Pt4VNb3O13 (space group R3m) | r²SCAN | largest spin moment on one atom: 0.420 μB
In2GaAl2P5 (space group Cm) | GGA-PBEsol (remark: doubtful) | mean electron effective mass: 0.34 m_e